| Crystal | System | Method | Remark | (2-/0) transition level below the conduction band [eV] | (2-/0) transition level above the valence band [eV] |
|---|---|---|---|---|---|
| interstitial O in amorphous InGaZnO4 of low density (5.53 g/cm³) | at a site where it rests at charge 0 as a peroxide ion, with O bonded to Zn at 2.06 Å, Ga at 2.23 Å, In at 2.43 Å, and O bonded to Zn at 2.03 Å, In at 2.19 Å | DD-PBE0 | a learned potential made the glass; not checked against measurements, and a related check on crystals missed; one site in one model | 1.39 | 2.39 |